Within r2SCAN meta-GGA, N at the fcc Ir Σ7 (321)[1̄11] symmetric tilt GB (lowest-energy site, one solute atom per 0.83 nm²) is found to have a d_min(N-Ir) at the N solute of 1.99 Å, a Bader charge of the nitrogen solute of -0.96 e and a site volume of the N solute from Voronoi tessellation of 10.6 Å3.
Within r2SCAN meta-GGA, nitrogen at the coincidence-lattice interface of iridium (111) with the titanium-terminated (111) face of TiN (minimum-energy site, areal solute density 1/1.02 nm⁻², commensurate 16:13 surface cells, θ = 13.9°, ε(TiN) = 0.8%, 0.8%) (remark: an idealized interface, with no sites tried inside the TiN) is found to have a d_min(N-Ir) at the N solute of 2.02 Å, a d_min(N-Ti) at the N solute of 2.14 Å, a Bader charge of the nitrogen solute of -1.27 e and a site volume of the N solute from Voronoi tessellation of 9.6 Å3.